DFT results

amorphous SiO2 film surface with an areal OH density of 4.1/nm², inhibitor layer of bis(dimethylamino)dimethylsilane (bound by SiMe2(NMe2)2 + H* → SiC4H12N* + C2H7N), 1.45 nm² cell / optB88-vdW//r²SCAN+rVV10 (remark: r2SCAN+rVV10 missed its lab check on layers' densities and losses; one patch of a glass that a learned potential made; the slab has a lower form) / full-layer coverage, until sites run out or further molecules gain over 0.7 eV less than the first 2.1 molecules per nm²
amorphous Si3N4 film surface with NH2 and NH site densities of 4.3 and 4.3 nm⁻², respectively, inhibitor layer of benzaldehyde (bound by benzaldehyde + H* → C7H7O*), 1.16 nm² cell / r²SCAN+rVV10 (remark: this method missed its lab check on layers' densities and losses; one patch of a glass that a learned potential made; the slab has a lower form; this layer may not form) / full-layer coverage, until sites run out or further molecules gain over 0.5 eV less than the first 4.3 molecules per nm²
bare TiN(100) slab, inhibitor layer of pivalic acid (bound by tBuCOOH → C5H9O2* + ½ H2), 1.78 nm² cell / r²SCAN+rVV10 (remark: this method missed its lab check on layers' densities and losses; its electronic state is in doubt) / full-layer coverage, until sites run out or further molecules gain over 2.0 eV less than the first 3.9 molecules per nm²
clean Ru(0001), inhibitor layer of benzenethiol (bound by PhSH → C6H5* + S* + ½ H2), 1.57 nm² cell / RPBE//r²SCAN+rVV10 (remark: r2SCAN+rVV10 missed its lab check on layers' densities and losses; the first product reacted further; this form may be reached only by further steps) / full-layer coverage, until sites run out or further molecules gain over 2.0 eV less than the first 2.5 molecules per nm²
amorphous Al2O3 with 7.2 OH per nm², inhibitor layer of ethanethiol (bound by EtSH + OH* → C2H5S* + H2O), 1.11 nm² cell / optB88-vdW//r²SCAN+rVV10 (remark: r2SCAN+rVV10 missed its lab check on layers' densities and losses; one patch of a glass that a learned potential made; the full layer is unfavourable at 200 °C and 100 Pa; the slab has a lower form) / full-layer coverage, until sites run out or further molecules gain over 0.5 eV less than the first 4.5 molecules per nm²
clean Cu(111), inhibitor layer of HCOOH (bound by HCOOH → CHO2* + ½ H2), 1.48 nm² cell / optB88-vdW//r²SCAN+rVV10 (remark: r2SCAN+rVV10 missed its lab check on layers' densities and losses) / full-layer coverage, until sites run out or further molecules gain over 0.5 eV less than the first 6.7 molecules per nm²
clean W(110), inhibitor layer of 1,2,4-triazole (bound by triazole → C2H3N3*), 1.48 nm² cell / RPBE//r²SCAN+rVV10 (remark: r2SCAN+rVV10 missed its lab check on layers' densities and losses; sensitive to the site) / full-layer coverage, until sites run out or further molecules gain over 2.5 eV less than the first 3.4 molecules per nm²
aminated monoclinic HfO2(001) surface with 3.8 NH2 and 3.8 OH groups per nm² (all in bridging sites), inhibitor layer of aniline (bound by aniline + NH2* → C6H6N* + NH3), 1.06 nm² cell / ωB97M-V//r²SCAN+rVV10 (remark: r2SCAN+rVV10 missed its lab check on layers' densities and losses; the slab has a lower form) / full-layer coverage, until sites run out or further molecules gain over 0.5 eV less than the first 3.8 molecules per nm²